We ran r2SCAN on TiV2CrN4 in R3m (on the lattice of TiNb2CrN4) and found that its magnetic moment is 0.7 Bohr magnetons per atom.